Simulation summary

When a surface Zr atom (bonded to 6 O, and to O of the adsorbate; 1.1 Å below the adsorbate-free surface's top heavy atom) beside intact adsorbed SiMe3(OMe) on bare, unpassivated (-111) surface of the monoclinic polymorph of ZrO2 (coverage 0.75 per nm²) is calculated with PBEsol ΔSCF on r2SCAN+rVV10 geometries (remark: its lab check passed, but had no case like this; at best metastable, as a reacted form is lower; less sure for a transition metal in a compound), the Zr 3d5/2 BE shift from the substrate signal is 0.25 eV.